r2SCAN on HSE06 geometries gives rhodium replacing silicon (Rh(Si)) in 4H-SiC (4H polytype, charge -2, spin 3/2, on the hexagonal site of Si, about C3v symmetry, nucleus: Si with 4 C at 1.83 to 1.90 Å, 3.08 Å from the atom with the most spin, mean of 3 alike) (remark: the isotropic part lacks core polarization) an isotropic ²⁹Si hyperfine coupling a of -3.47 MHz and an axial ²⁹Si hyperfine coupling b (A∥ = a + 2b) of 0.17 MHz. r2SCAN on HSE06 geometries predicts that a complex of nitrogen replacing oxygen and lanthanum replacing zirconium (N(O)–La(Zr)) in ZrSiO4 (space group No. 141) (charge +1, spin 1/2, about C1 symmetry, nucleus: Si with 3 O at 1.59 to 1.60 Å and 1 N at 1.81 Å, 1.81 Å from the atom with the most spin) (remark: a lower, rearranged state exists; the isotropic part lacks core polarization) has an isotropic ²⁹Si hyperfine coupling a of 4.95 MHz and an axial ²⁹Si hyperfine coupling b (A∥ = a + 2b) of -2.73 MHz. hybrid DFT (HSE06) predicts that scandium replacing silicon (Sc(Si)) in Si2N2O (space group No. 36) (charge +1, spin 1, about C1 symmetry, nucleus: Si with 1 O at 1.61 Å and 3 N at 1.70 to 1.73 Å, 3.36 Å from the atom with the most spin) (remark: the isotropic part lacks core polarization) has an isotropic ²⁹Si hyperfine coupling a of 13.7 MHz and an axial ²⁹Si hyperfine coupling b (A∥ = a + 2b) of 0.25 MHz. hybrid DFT (HSE06) predicts that a complex of titanium replacing silicon and aluminum replacing silicon (Ti(Si)–Al(Si)) in β-Si3N4 (charge 0, spin 1/2, about C1 symmetry, nucleus: Si with 4 N at 1.73 to 1.74 Å, 3.34 Å from the atom with the most spin) (remark: the isotropic part lacks core polarization) has an isotropic ²⁹Si hyperfine coupling a of 5.30 MHz and an axial ²⁹Si hyperfine coupling b (A∥ = a + 2b) of -0.52 MHz. DD-PBE0 on HSE06 geometries gives Cd on Si's site in alpha-quartz SiO2 (space group P3221) (charge -1, spin 1/2, about C1 symmetry, nucleus: Si with 4 O at 1.60 to 1.62 Å, 3.51 Å from the atom with the most spin) (remark: the isotropic part lacks core polarization) an isotropic ²⁹Si hyperfine coupling a of 1.75 MHz and an axial ²⁹Si hyperfine coupling b (A∥ = a + 2b) of -0.39 MHz. PBEsol on HSE06 geometries predicts that a complex of the chromium interstitial and a substitutional zinc dopant (Cr(i)–Zn(Si)) in c-Si (charge 0, spin 2, about Cs symmetry, nucleus: Si with 3 Si at 2.34 to 2.38 Å, 1 Zn at 2.43 Å and 1 Cr at 2.70 Å, 2.7 Å from the atom with the most spin) (remark: the isotropic part lacks core polarization) has an isotropic ²⁹Si hyperfine coupling a of 2.15 MHz and an axial ²⁹Si hyperfine coupling b (A∥ = a + 2b) of -2.62 MHz. PBEsol on HSE06 geometries predicts that technetium replacing silicon (Tc(Si)) in zinc blende Si0.5Ge0.5 (an ordered alloy, charge 0, spin 1/2, about D2d symmetry, nucleus: Si with 4 Ge at 2.40 Å, 7.84 Å from the atom with the most spin, mean of 4 alike) (remark: another electronic state than HSE06's; not a gapped ground state in this method; the isotropic part lacks core polarization) has an isotropic ²⁹Si hyperfine coupling a of -0.38 MHz and an axial ²⁹Si hyperfine coupling b (A∥ = a + 2b) of -0.20 MHz. hybrid DFT (HSE06) gives a complex of silicon replacing hafnium and nitrogen replacing oxygen (Si(Hf)–N(O)) in ordered Hf0.5Zr0.5O2 (space group No. 7) (polar orthorhombic phase, Hf and Zr in alternate (001) planes, charge +2, spin 1/2, on the O site with 2 Hf and 2 Zr at a mean 2.19 Å, about C1 symmetry, nucleus: Si with 3 O at 1.64 to 1.66 Å and 1 N at 1.81 Å, part of the defect, 1.81 Å from the atom with the most spin) (remark: the isotropic part lacks core polarization) an isotropic ²⁹Si hyperfine coupling a of 27.0 MHz and an axial ²⁹Si hyperfine coupling b (A∥ = a + 2b) of 0.71 MHz. PBEsol on HSE06 geometries gives vanadium replacing hafnium in HfSiO4 (space group No. 141) (charge -1, spin 1, about Cs symmetry, nucleus: Si with 4 O at 1.62 to 1.63 Å, 2.85 Å from the atom with the most spin) (remark: the isotropic part lacks core polarization) an isotropic ²⁹Si hyperfine coupling a of -0.98 MHz and an axial ²⁹Si hyperfine coupling b (A∥ = a + 2b) of -0.66 MHz.